First-principles data

| Compound | Space group | System | Method | Remark | Result |
|---|---|---|---|---|---|
| MoRh2Cu | I4/mmm | - | MACE-MPA-0 (machine-learned potential) | - | ΔEf -0.14 eV atom⁻¹ |
| ullmannite nickel antimony sulfide | - | - | r2SCAN | - | ΔEf -0.36 eV atom⁻¹ |
| calcium titanate-type magnesium aluminate | - | - | B1WC | - | calculated maximum gap around the Fermi energy 6.832 eV; calculated occupied-unoccupied gap 6.832 eV |
| RuPdGa2(110) surface | Fm-3m | t_film = 10.7 Å | LDA | doubtful: it includes the strain energy of another functional's geometry | surface formation energy 1.51 J/m^2 |